titanium monosilicide (TiSi) (Pnma, orthorhombic), Pt replacing Si by DFT (r2SCAN) -> Bader charge of Pt -2.28 e, magnetic moment of Pt 0 μB, relaxation volume 7.2 Å³, shortest Pt-Si distance 2.38 Å, shortest Pt-Ti distance 2.61 Å